Simulation summary

## AlN with dual cation substitution by Be (25%) and Ti (25%) in the layered-hexagonal (h-BN-type) phase, layers held planar, fully relaxed, single Al24Be12Ti12N48 SQS
PBEsol results
remark: not checked against measurements
energy difference from the wurtzite phase, E − E_wurtzite: 73.6 meV per formula unit

## zinc blende ZnO co-doped with 16.7% Li and 16.7% Y on the cation sites, fully relaxed, single Zn32Li8Y8O48 SQS
LDA results
remark: not checked against measurements
energy difference from the wurtzite phase, E − E_wurtzite: 35.4 meV per formula unit

## AlN with dual cation substitution by Ga (4.17%) and Y (4.17%) in the layered-hexagonal (h-BN-type) phase, layers held planar, fully relaxed, single Al44Ga2Y2N48 SQS
HSE06 on r2SCAN+rVV10 geometries results
remark: not checked against measurements
energy difference from the wurtzite phase, E − E_wurtzite: 231.9 meV per formula unit

## rs-GaN doped with 18.8 cat.% Ca and compensated by V_N on 6.25% of the N sites, fully relaxed, single Ga39Ca9N45 SQS
HSE06 on r2SCAN+rVV10 geometries results
remark: the same calculation in r2SCAN+rVV10 missed its lab check
energy difference from the wurtzite phase, E − E_wurtzite: 472.9 meV per formula unit

## layered hexagonal (held flat) Al0.75Sc0.25N with Zn on 8.33% of the cation sites and Hf on 8.33% of the cation sites, stress-free, one quasi-random Al28Sc12Hf4Zn4N48 cell
r2SCAN results
remark: not checked against measurements
energy difference from the wurtzite phase, E − E_wurtzite: 86.5 meV per formula unit

## GaN with dual cation substitution by Be (12.5%) and Sn (12.5%) in the layered-hexagonal (h-BN-type) phase, layers held planar, fully relaxed, single Ga36Be6Sn6N48 SQS
LDA results
remark: not checked against measurements
energy difference from the wurtzite phase, E − E_wurtzite: 412.1 meV per formula unit

## Al0.75Sc0.25N with dual cation substitution by Mg (8.33%) and Si (8.33%) in the layered-hexagonal (h-BN-type) phase, layers held planar, fully relaxed, single Al28Sc12Si4Mg4N48 SQS
HSE06 on r2SCAN+rVV10 geometries results
remark: not checked against measurements
energy difference from the wurtzite phase, E − E_wurtzite: 120.7 meV per formula unit

## Li/V co-doped rocksalt AlN with 8.33% Li and 8.33% V on the cation sites, fully relaxed, single Al40Li4V4N48 SQS
PBEsol results
remark: the same calculation in r2SCAN+rVV10 missed its lab check; a structure has almost no gap, so the k-mesh may be too coarse
energy difference from the wurtzite phase, E − E_wurtzite: 25.2 meV per formula unit

## Mg/Zr co-doped rocksalt AlN with 25% Mg and 25% Zr on the cation sites, fully relaxed, single Al24Mg12Zr12N48 SQS
LDA results
remark: the same calculation in r2SCAN+rVV10 missed its lab check
energy difference from the wurtzite phase, E − E_wurtzite: 35.1 meV per formula unit

## zincblende AlN with 4.17% of the cations replaced by Zn and 4.17% of the anions by O, fully relaxed, single Al46Zn2N46O2 SQS
r2SCAN+rVV10 results
remark: not checked against measurements
energy difference from the wurtzite phase, E − E_wurtzite: 43.7 meV per formula unit

## zinc blende GaN co-doped with 4.17% Be and 4.17% Hf on the cation sites, fully relaxed, single Ga44Be2Hf2N48 SQS
r2SCAN+rVV10 results
remark: not checked against measurements
energy difference from the wurtzite phase, E − E_wurtzite: 24.9 meV per formula unit

## NaCl-type GaN with Fe substituting 8.33% of the cations, fully relaxed, single Ga44Fe4N48 SQS
HSE06 on r2SCAN+rVV10 geometries results
remark: the same calculation in r2SCAN+rVV10 missed its lab check; an electronic state is unsure
energy difference from the wurtzite phase, E − E_wurtzite: 886.4 meV per formula unit

## zinc blende GaN with Cr on 25% of the cation sites, stress-free, one quasi-random Ga36Cr12N48 cell
PBEsol results
remark: not checked against measurements; a structure has almost no gap, so the k-mesh may be too coarse
energy difference from the wurtzite phase, E − E_wurtzite: -16.5 meV per formula unit

## cubic zinc-blende Zn0.67Mg0.33O with Ti substituted on 4.17% of the cation sites and 4.17% of the cation sites left vacant for charge compensation, fully relaxed, single Zn28Mg16Ti2O48 SQS
LDA results
remark: not checked against measurements
energy difference from the wurtzite phase, E − E_wurtzite: 48.6 meV per formula unit

## ZnO in the flat-layer P6_3/mmc-type hexagonal structure (planarity imposed), cation sites 8.33% occupied by Sc and 4.17% vacant for charge neutrality, fully relaxed, single Zn42Sc4O48 SQS
r2SCAN results
remark: not checked against measurements
energy difference from the wurtzite phase, E − E_wurtzite: 62.5 meV per formula unit

## NaCl-type Zn0.67Mg0.33O with Ca substituting 4.17% of the cations, fully relaxed, single Zn30Mg16Ca2O48 SQS
PBEsol results
remark: the same calculation in r2SCAN+rVV10 missed its lab check
energy difference from the wurtzite phase, E − E_wurtzite: 54.7 meV per formula unit